First-principles data

We ran r²SCAN+rVV10 on Mg-Ti co-doped h-BN-like AlN (12.5% Mg, 12.5% Ti of cation sites), constrained to be planar (fully relaxed Al36Mg6Ti6N48 supercell, one special quasi-random structure) and found that its effective coordination number of N is 4.6 and its mean bond length of N is 1.968 Å.

When Pt on Si's site in diamond cubic Si in Fd-3m (charge +1, spin 1/2, about C3v symmetry, nucleus: Pt with 4 Si at 2.36 to 2.37 Å, part of the defect, 2.37 Å from the atom with the most spin) is calculated with PBEsol on HSE06 geometries (remark: transition-metal guests' couplings missed their lab check; much of the isotropic part may be the PAW potential's error; the orbital term is left out, and may be large), the isotropic ¹⁹⁵Pt hyperfine coupling a is -48 MHz.

When the reaction Al(py)* + 3 F* → Al vacancy + AlF3(py)(g) (py = pyridine) at a top Al atom (originally bonded to 5 F) on α-AlF3(11-20) (cell area 1.39 nm²) is calculated with HSE06-D3(BJ)//r²SCAN+rVV10 (remark: not checked against measurements), the desorption energy of the etch product is 3.97 eV.

We ran PBEsol + defect scattering theory on interstitial Cl in Al3Y in P63/mmc (remark: not checked against measurements) and found that its residual resistivity in the dilute limit (averaged over directions) is 47.7 μΩ cm per at.%.

When an additional F atom in a-Ti35Al15N50 (in one cell, at the highest saddle of the easiest endless path, with nearby atoms Ti 1.91, Al 1.93, Ti 2.41 Å away, without zero-point energy) is calculated with DFT (r2SCAN) (remark: not checked against measurements; the glass itself settled at a saddle, which makes this unsure; for H in metallic glasses such barriers are mostly above the measured ones; a learned potential made the glass), the activation energy of permeation (per atom, from F2 gas) is -2.64 eV and the activation energy of diffusion is 2.71 eV.

We ran RPBE//r²SCAN+rVV10 on the reaction Zr* + 4 F* + 4 SiCl4(g) → Zr vacancy + ZrCl4(g) + 4 SiFCl3(g) at a top Zr atom (originally bonded to 6 F) on β-ZrF4(-111) surface (cell area 1.80 nm²) (remark: r2SCAN+rVV10 missed its lab check on which materials etch) and found that its overall reaction energy per atom removed is -0.36 eV.

When the reaction SiH2I2* → SiH2I* + I* on Si-terminated PtSi(011) (axes b < a < c) precovered with 6.3 Cl per nm² (A = 1.58 nm²) is calculated with r²SCAN+rVV10//rev-vdW-DF2 (remark: the same calculation in rev-vdW-DF2 missed its lab check on clean surfaces' barriers; the surface itself rearranges; the barrier may be too high, as the path starts above the reactants' lowest state; the layer rearranges into a higher form than its reference, and a lower one may exist), the activation barrier from the adsorbed reactant is 1.47 eV and the reverse activation barrier from the separately adsorbed products is 1.12 eV.

We ran PBE0-D3(BJ)//ωB97X-D3(BJ) on the gas-phase electron–GaCl2(OSiH3) collision process yielding the GaCl(OSiH3)⁺ fragment ion, a neutral Cl atom and 2 free electrons (remark: not checked against measurements) and found that its thermochemical threshold energy at 0 K is 11.98 eV.

When a free pair of neutral neon and cesium atoms (zero of energy at infinitely separated atoms, lowest electronic state obtained) is calculated with scalar-relativistic ωB97M-V (remark: not checked against measurements), the interaction energy (3.25 Å apart) is 0.037 eV.

When an O atom (bonded to 2 Si at 1.59 to 1.65 Å with an angle of 136°; 2.7 Å from the defect's centre; 0.6 Å into the amorphous SiO2 from the SiO2/HfO2 interface nearest the channel's upper face) at an O vacancy (charge 0; 2.7 Å into the amorphous SiO2 from the SiO2/HfO2 interface nearest the channel's upper face) in a stack of HfO2/SiO2 on Si(001) is calculated with r²SCAN ΔSCF on HSE06 geometries (remark: atoms' shifts narrowly missed their lab check; one small model of the interface), the core-level O 1s binding-energy shift (relative to the same atom without the defect) is -0.34 eV.

We ran r²SCAN ΔSCF on Zr_In-N_O in bixbyite In2O3 in Ia-3 (charge 0, on the In site with 6 O at 2.13 to 2.23 Å, atom: Zr with 1 N at 2.07 Å and 5 O at 2.09 to 2.24 Å, part of the defect) (remark: such values missed their lab check, which had only other elements) and found that its core-level Zr 3d binding-energy shift (relative to Zr on In's site at charge +1) is -0.92 eV, its initial-state part of the Zr 3d shift (relative to Zr on In's site at charge +1) is -0.76 eV and its final-state (screening) part of the Zr 3d shift (relative to Zr on In's site at charge +1) is -0.16 eV.

We ran DFT (r2SCAN) on hexagonal ZnO (P63mc) in which In substitutes for 2.08% of the Zn (dopant concentration 8.8×10²⁰ cm⁻³) (neutral dopants on a regular lattice, r2SCAN cell of the dopant-free crystal, SOC off) (remark: not checked against measurements) and found that its band velocity relative to the undoped band's (corrected for the array's band folding, at the Fermi surface) is 0.98, its spectral weight kept by the unfolded band (at the Fermi surface) is 93 %, its share of the band on In (at the Fermi surface) is 6.7 % and its share of the band on the replaced atom before doping (at the Fermi surface) is 0.9 %.

When a Ga atom (bonded to 4 O at 1.82 to 1.87 Å) (the higher in coupling of 2 such) in non-crystalline Ga-Zn oxide of metal composition Ga:Zn = 2:1 (quenched structure 1, no defects) is calculated with LAK on r²SCAN geometries (remark: such values missed their lab check; a learned potential made the glass), the quadrupole coupling C_Q of ⁷¹Ga is 17.3 MHz.

When the reaction O-[C6H15Si]* + MoO2Cl2 → O-MoOCl2(O[C6H15Si])* at a full inhibitor layer of butyl(dimethylamino)dimethylsilane (bound by SiMe2(nBu)(NMe2) + H* → SiC6H15* + C2H7N; 2.7 per nm²), less one molecule per cell, on a-Al2O3 slab with 7.2 surface OH per nm² (supercell area of 1.11 nm²) is calculated with r²SCAN+rVV10 (remark: not checked against measurements; an unconfirmed saddle; one patch of a glass that a learned potential made; the reference layer relaxed to a lower form; the slab has a lower form), the transition-state energy (relative to the separated reactants) is 0.20 eV and the activation barrier (from the adsorbed state) is 1.21 eV.

We ran ωB97M-V//ωB97X-D3(BJ) on the splitting of a free HfCl3(NC4H8) molecule into neutral HfCl2(NC4H8) and Cl fragments (ligand: pyrrolidino) (remark: not checked against measurements) and found that its bond dissociation energy at 0 K is 5.33 eV.

When F on O's site in cubic Y2O3 in Ia-3 (charge -1) is calculated with DFT (r2SCAN) (remark: such values missed their lab check), the initial-state O 1s binding-energy shift from the perfect crystal (one atom 2.7 Å from the defect's centre) is -0.50 eV, the initial-state O 1s binding-energy shift from the perfect crystal (one atom 2.9 Å from the defect's centre, the lower in value of 2 sorts there) is -0.48 eV, the initial-state O 1s binding-energy shift from the perfect crystal (mean over 2 atoms 2.9 Å from the defect's centre, the higher in value of 2 sorts there) is -0.39 eV, the initial-state O 1s binding-energy shift from the perfect crystal (one atom 3.2 Å from the defect's centre) is -0.19 eV, the initial-state O 1s binding-energy shift from the perfect crystal (mean over 2 atoms 3.3 Å from the defect's centre) is -0.20 eV and the initial-state O 1s binding-energy shift from the perfect crystal (one atom 3.8 Å from the defect's centre) is -0.43 eV.

We ran PW6B95-D3(BJ)//ωB97X-D3(BJ) on the homogeneous gas-phase ligand metathesis TaCl5 + SiH3N(CH3)2 → Ta(N(CH3)2)Cl4 + SiH3Cl (remark: not checked against measurements) and found that its activation enthalpy at 298 K (from separated reactants, singlet path) is 3.8 kJ/mol.

When Al(OMe)3 adsorbed on bare Cu(111) (undissociated, 1.14 molecules/nm²) is calculated with vdW-DF2 (remark: the same calculation in r2SCAN+rVV10 missed its lab check; counts from the monomer, though the vapour can be largely dimers), the adsorption energy (negative if bound) is -0.86 eV.

We ran hybrid DFT (HSE06) on the C_Ga defect in zinc-blende GaSb (each chemical potential set to the energy per atom of the pure element) (remark: an unsure finite-size correction; a lower state may be missing; not checked against measurements) and found that its formation energy with Fermi level in mid gap is 4.72 eV, its most stable charge with Fermi level in mid gap is 1 e, its formation energy with Fermi level at valence band top (charge +1) is 4.28 eV and its formation energy with Fermi level at valence band top (charge 0) is 4.76 eV.

When a free-standing (111) film of 5 cation layers cut from monoclinic (P21/c) HfO2 (with 1 × (O added as a peroxide) on each face per 49 Å² cell) is calculated with r²SCAN+rVV10 (remark: not checked against measurements; rough), the energy of a triplet state above the singlet is 3.3 eV.

When LiPt in P-6m2 ((10-11) top surface, current along [-12-10], single crystal with fully diffuse surfaces) is calculated with r²SCAN + a Boltzmann size-effect model (remark: not checked against measurements; its bulk resistivity comes from a calculation that missed its lab check), the square-wire resistivity at 295 K (5 nm wide) is 9.46 μΩ cm, the square-wire resistivity at 295 K (10 nm wide) is 6.85 μΩ cm and the square-wire resistivity at 295 K (20 nm wide) is 5.33 μΩ cm.

When C_O-Al_Zr in baddeleyite (ZrO2) (charge +3, at a 3-fold site of O, C1 symmetry, local vibrational mode: the highest of 3, mainly a stretch of O-C) is calculated with PBEsol at r²SCAN's lattice (remark: its lab check passed, but had no case like this), the harmonic wavenumber is 1446 cm-1.

We ran r²SCAN-D4//ωB97M-V on the gas-phase reaction RhCp(chd) + NH3 → Rh(NH2)(chd) + CpH (chd: 1,3-cyclohexadiene) (remark: not checked against measurements; the saddle lies below the separated products; the barrier from the reactants' complex may be much higher) and found that its activation enthalpy at 298 K (one step, from separated reactants) is 134.1 kJ/mol.

We ran DFT (r2SCAN) on a silicon monovacancy near the interface of Si4O5N2 with the (001) face of silicon (Si side of interface 2, 5.0 Å in, site bound to 4 Si) (remark: one site in one model; one charge is only metastable; the defect moves or rebonds away from this site; the carrier is trapped on other atoms nearby; the same calculation in HSE06 missed its lab check) and found that its transition level above valence band of Si (-1/-2) is 1.23 eV.